Computed values

At the r²SCAN+rVV10 level, La2TiS5 in Pnma, #62 (no spin) shows a crystallographic density Dx of 4.82 g cm⁻³ and an atomization energy per atom of 5.75 eV atom⁻¹.
According to DFT (r2SCAN), In2Sn3Si2 in P1, #1 (no spin) has a crystallographic density Dx of 5.28 g cm⁻³, an atomization energy per atom of 3.35 eV atom⁻¹ and an electronic density of states at the Fermi level N(EF) of 0.192 per eV per atom.